Crystal; Space group; System; Theory; Remark; Result
gaseous SiH2(CF3); -; name: dihydrido(trifluoromethyl)silicon; binary-encounter-Bethe (BEB) theory on G0W0 levels//ωB97X-D3(BJ); not checked against measurements; electron energy at the peak of the ionisation cross section 92 eV
InP; F-43m; B on In's site at the coherent twin boundary on (111), a rotation twin, charge 0; r2SCAN (VASP); "not checked against measurements; a relaxation didn't converge"; "segregation energy at the site closest to the fault plane (negative = bound) 0.054 eV; E_seg at the most stable site near the fault, negative for binding -0.017 eV"
oxygen-vacancy–fluorine complex near the interface of an amorphous HfO2 film on amorphous SiO2; -; 0.8 angstroms inside the SiO2 (amorphous) from interface 1; HISS; "one site in one model; a nearby site is lower; a lower state of another sort isn't counted; not checked against measurements"; energy required to remove the F atom to a free atom, with the Fermi level at the VBM of amorphous HfO2 3.39 eV
polar orthorhombic (Pca21) Hf0.75Zr0.25O2 with Ba on 6.25% of the cation sites and compensating vacancies on 3.12% of the O sites; -; unstressed, one Hf23Zr7Ba2O62 SQS, uniform polarization inversion, SA-type oxygen displacement across the cation planes, Pbcm structure on the path; HSE06 on r2SCAN+rVV10 geometries; not checked against measurements; ferroelectric switching barrier 152.3 meV per formula unit
layered hexagonal AlN co-doped with 8.33 cat% Mg and 8.33 cat% Si, held flat; -; lattice-matched in plane to wurtzite (0001), biaxially strained by +1%, one SQS supercell (Al40Mg4Si4N48); PBEsol; not checked against measurements; energy above the wurtzite film 310.2 meV per formula unit
aqueous wet-etch step in which two HF together break the W-O bond of the WO3 model WO2(OH)-OWO2OH; -; route starting with metal binding of the new group, in 1 M pre-associated etchant with 3 extra explicit solvent waters; ωB97M-V/SMD//B3LYP-D4; "this method missed its lab check; the metal has fewer neighbors than in many solids, so may react far more easily than its film; the metal may hold too few waters; ωB97M-V's barriers on metals are below measured ones; forms with a further bridge, which can be much lower, were left out"; "Gibbs free energy barrier at 25 °C (largest rise from the reactants or any preceding minimum) 55.3 kJ mol⁻¹; decadic logarithm of the Eyring–Polanyi rate per bond in s⁻¹ at 25 °C with the pre-formed etchant complex at 1 mol dm⁻³ 3.1"
hexagonal Co (cobalt); P6_3/mmc, No. 194; helium hopping between interstitial positions, ferromagnetic, in the fastest direction, along [001]; r2SCAN + harmonic transition-state theory on rescaled RPBE geometries and vibrations; "not checked against measurements; rough, as the barrier is comparable to kT; this functional tends to overestimate metals' moments; most of the impurity would be trapped at vacancies, so a measured diffusivity would be lower"; "log₁₀ D (D in m²/s) at 100 °C -8.1; log₁₀ D (D in m²/s) at 400 °C -7.7; log₁₀ D (D in m²/s) at 800 °C -7.5; Arrhenius activation energy Ea of diffusion at 400 °C 0.07 eV; log10 D0 (D0 in m²/s, T = 400 °C) -7.2"
amorphous In-Ga-Zn oxide (In:Ga:Zn = 5:1:6); -; "O atom (bonded to 3 In and 1 Zn; 2.98 Å from the defect) at an O vacancy with one H 3.3 Å away (charge -1; as H on metal; the missing O was bonded to 2 In and 2 Zn; the metals nearest to the vacant site are In at 1.6 Å, Zn at 1.8 Å, Zn at 2.0 Å, Zn at 2.3 Å and Zn at 3.6 Å)"; r2SCAN; "not checked against measurements; a learned potential made the glass; it may ionize in a larger cell; metals trap two of the electrons, and in HSE06 such forms are almost never as stable as charge +1; without the cell's charged background, about 0.2 eV higher per unit of positive charge; with the core hole its sign may differ"; "O 1s XPS binding energy shift (initial-state approximation) referenced to the mean of all O sites in the defect-free film 0.24 eV; O 1s binding energy shift without final-state effects, relative to the same atom in the absence of the defect 0.06 eV"
amorphous SiO2 with 4.1 OH/nm²; -; "band of the Hf-N stretch of N bonded to two C and Hf (mixed with the N-C stretch of CH3 bonded to N; the lower in wavenumber of 2 such; one mode per cell) at the reacting site before the step O-H* + (O)2Hf(NEtMe)2* → (O)3Hf(NEtMe)* + HNEtMe (earlier: Hf(NEtMe)4 binds at O-H and loses NEtMe as HNEtMe, then the grafted group loses NEtMe as HNEtMe to another O-H), cell area 1.5 nm²"; PBEsol; "not checked against measurements; one small patch, and a learned potential made the glass"; IR intensity per cell from the dynamic dipole normal to the surface 9.5 km/mol
Mo; Im-3m; ordered alloy with Pd on 1 of 16 Mo sites, neutral Mo15Pd cell of symmetry Pm-3m, in tension along [100], other stresses relaxed; r2SCAN; -; "bond length d of the most stretched Mo–Mo pair at a tensile strain of 11.2% 3.619 angstrom; bond length d of the most stretched Mo–Mo pair at a tensile strain of 12.5% 3.670 angstrom; bond length d of the most stretched Mo–Mo pair at a tensile strain of 15% 3.770 angstrom"
TaN; P-62m; Mn migration by the interstitial mechanism; optB86b-vdW on r2SCAN geometries; "not checked against measurements; may not be converged with the cell's size; a lower path may be missing"; dissolution energy of Mn at the rate-limiting saddle point (reference: bulk manganese) 7.84 eV
Si(100)-2×1 with the dangling bond of every dimer atom saturated by one H; -; "etch step (*Si)2(*SiH)SiH + F2(g) → (*Si)2SiHF + *SiHF (F2 breaking the Si-Si dimer bond; biaxially strained by +2%), 1.23 nm² surface cell"; HSE06-D3(BJ)//r2SCAN+rVV10; not checked against measurements; "energy of the product state with respect to the non-interacting reactants -7.74 eV; energy change on forming the product from the separated reactants at the most favourable site identified -7.82 eV"
Ag on W's site in amorphous Ni55W45; -; mean over sites; r2SCAN; "not checked against measurements; a learned potential made the glass; only 1 site gave a value; sites were chosen for an easy hop of the host's atom"; "solute–vacancy binding energy for an adjacent W vacancy (positive = attraction) 0.36 eV; migration barrier into a neighboring W vacancy 0.30 eV"
pristine TiN(100); -; "S atom (in SH; bonded to H, and to 2 Ti of the surface) of the adsorbed product of the step H2S → SH* + H* (H2S dissociates at a bond to H), surface concentration Γ = 0.86 nm⁻²"; PBEsol ΔSCF on r2SCAN+rVV10 geometries; "not checked against measurements; the product may have lower forms"; EB(S 2p3/2) + Φ(adsorbate-free surface) − EB(S 2p3/2 of S bonded to 2 H in gas-phase H2S) -5.49 eV
the reaction OCHCH2CO* → CHCH2CO* + O* on Ir(100); -; -; rev-vdW-DF2; -; "d(C–O) at the transition state for the bond being cleaved 2.06 angstrom; imaginary frequency of the transition state (magnitude, rigid slab) 358 1/cm; Bader charge on the adsorbate in the transition state (net) -0.91 e; E_ZPE(TS) − E_ZPE(IS) -0.05 eV"
Ti–O cleavage reaction TiF3–OSi(OH)3 + HF + H3O⁺ in water (titanium silicate cluster model); -; route starting with metal binding of the new group, in 1 M pre-associated etchant with 3 extra explicit solvent waters; B3LYP-D4/C-PCM; "this method missed its lab check; the metal has fewer neighbors than in many solids, so may react far more easily than its film; the metal may hold too few waters; ωB97M-V's barriers on metals are below measured ones; forms with a further bridge, which can be much lower, were left out"; rise in G at 25 °C evaluated between the same two points as the ωB97M-V barrier 26.7 kJ mol⁻¹
gaseous Ga(CH3O)2(CH3); -; -; ωB97X-D3(BJ); -; dipole moment 1.97 D
amorphous indium-zinc oxide (1:1 In:Zn); -; "O atom (bonded to 2 In and 2 Zn; 3.38 Å from the defect) at interstitial H (charge -1; as H on metal; nearest metals Zn at 1.7 Å, Zn at 1.8 Å, Zn at 2.8 Å, Zn at 3.1 Å and In at 3.5 Å)"; r2SCAN; "such values missed their lab check; a learned potential made the glass; usually not the lowest form at this charge"; "¹⁷O quadrupolar coupling constant C_Q 2.03 MHz; asymmetry parameter of the nuclear quadrupole interaction 0.73"
Ru(0001)-(1×1)-H with H in all fcc hollows; -; "O atom (in C8H21HfO4; bonded to H, C and Hf) of reacted Hf(OEt)4 (turned into C8H21HfO4 (with H from the slab, on Ru)), surface concentration Γ = 0.63 nm⁻²"; PBEsol ΔSCF on r2SCAN+rVV10 geometries; "its lab check passed, but had no case like this; other products may be lower"; O 1s BE (vs. EF, one-point calibration to experiment) 533.22 eV
monoclinic zirconia; P2_1/c, No. 14; F_{i}–F_{O} complex, charge -1, spin 1/2, on the O site with 3 Zr at a mean 2.09 Å, about C1 symmetry, nucleus: Zr with 6 O at 2.03 to 2.30 Å and 1 F at 2.34 Å, 3.42 Å from the atom with the most spin; DD-PBE0 on HSE06 geometries; "hardly checked against measurements for such a metal; the orbital term is left out, and may be large; the isotropic part lacks core polarization"; ⁹¹Zr dipolar hyperfine term T (A∥ = a_iso + 2T) -0.97 MHz
amorphous Ga-Zn oxide (Ga:Zn = 5:1); -; "Ga atom (bonded to 5 O; to 4 O without the defect; 2.52 Å from the defect) at interstitial H (charge -1; as a hydroxyl; nearest metals Ga at 2.5 Å, Ga at 2.5 Å, Ga at 2.5 Å, Zn at 2.6 Å and Ga at 3.2 Å)"; r2SCAN; "not checked against measurements; a learned potential made the glass; metals trap two of the electrons; without the cell's charged background, about 0.2 eV higher per unit of positive charge; with the core hole its sign may differ"; "Ga 1s XPS binding energy shift (initial-state approximation) referenced to the mean of all Ga sites in the defect-free film 0.28 eV; Ga 1s binding energy shift without final-state effects, relative to the same atom in the absence of the defect -0.12 eV"
amorphous InGaZnO4 of low density (5.24 g/cm³); -; "Ga atom (neighbours O at 1.84, 1.86 and 1.89 Å; H at 1.53 Å; nearest metal Zn at 2.85 Å; 1.53 Å from the defect) at an O vacancy with one H 3.9 Å away (charge -1; as H on metal; the missing O was bonded to 2 In and 1 Ga; the metals nearest to the vacant site are In at 1.6 Å, In at 2.0 Å, In at 2.9 Å, In at 3.5 Å and Ga at 3.5 Å)"; r2SCAN; "not checked against measurements; a learned potential made the glass; metals trap two of the electrons, and in HSE06 such forms are almost never as stable as charge +1; without the cell's charged background, about 0.2 eV higher per unit of positive charge; with the core hole its sign may differ"; "Ga 1s XPS binding energy shift (initial-state approximation) referenced to the mean of all Ga sites in the defect-free film 0.46 eV; Ga 1s binding energy shift without final-state effects, relative to the same atom in the absence of the defect -0.12 eV"
BN; F-43m; Fe on B's site, charge -1, spin 2, about D2d symmetry, nucleus: N with 4 B at 1.54 to 1.57 Å, 3.99 Å from the atom with the most spin, mean of 8 alike; PBEsol on HSE06 geometries; not a gapped ground state in this method; "¹⁴N Fermi contact hyperfine constant 1.29 MHz; ¹⁴N dipolar HFCC A_dip (A∥ = A_iso + 2A_dip) 0.20 MHz; e²Qq/h (¹⁴N) -0.47 MHz; Voronoi atomic spin population ρ 0.010 electrons"
amorphous In-Ga-Zn oxide (In:Ga:Zn = 3:1:1); -; "O atom (bonded to 1 In and 2 Ga; 3.76 Å from the defect) at an O vacancy (charge +2; the missing O was bonded to 4 In; nearest metals In at 2.2 Å, In at 2.5 Å, In at 2.6 Å, In at 2.7 Å and In at 3.1 Å)"; LAK on r2SCAN geometries; "such values missed their lab check; a learned potential made the glass"; ¹⁷O quadrupolar coupling constant C_Q 4.75 MHz